DFT results

We ran DFT (r2SCAN) on Zr3Ga2 (P4/mbm) and found that its magnetic moment per atom is 0.0 μB/atom.
We ran DFT (r2SCAN) on Sn3Ta7O20 (Cc) and found that its energy relative to the most stable decomposition products is 67 meV per atom and its total DOS at the Fermi energy is 0.17 per eV per atom.